Computed values

At the DD-r²SCANH level, C6H4ClNO (P2_1) ((100) in-plane biaxial strain of +2%) shows a theoretical electronic band gap of 3.6 eV.